Calculated properties

r2SCAN gives B2Be2O5 in Fdd2 a mean atomic volume of 8 Å^3/atom.

r2SCAN predicts that Ba2Zn(BO3)F3 in R3m has a mean atomic volume of 14 Å^3/atom.